Computed values

G0W0@r2SCAN predicts that SbAs2Se2 in R-3m (start: r²SCAN) has a G0W0 electron lifetime at 2 eV of 13.2 fs, a G0W0 electron inelastic mean free path at 2 eV of 8.8 nm, a hot-hole lifetime at 2 eV (G0W0) of 5.2 fs, a G0W0 hole inelastic mean free path at 2 eV of 3.6 nm and a G0W0 electron inelastic mean free path at 5 eV of 1.6 nm.
G0W0@r2SCAN predicts that Pd2Ga2Al in P-3m1 has a G0W0 electron lifetime at 2 eV of 15.6 fs, a G0W0 electron inelastic mean free path at 2 eV of 10.6 nm, a G0W0 electron inelastic mean free path at 5 eV of 3.6 nm, a hot-hole lifetime at 2 eV (G0W0) of 11.3 fs and a G0W0 hole inelastic mean free path at 2 eV of 6.7 nm.